{"compound": "interstitial O near the interface of amorphous Al2O3 on bixbyite In2O3(001)", "system": "0.0 Å into the amorphous Al2O3 from interface 2, bonded to 2 Al + 1 O at charge +2, bonded to 4 In at charge -2", "method": "r2SCAN", "remark": "one site in one model; one charge is only metastable; the defect moves or rebonds away from this site; the same calculation in HSE06 missed its lab check", "0/-2 thermodynamic transition level with respect to the VBM of bixbyite In2O3 [eV]": 1.80}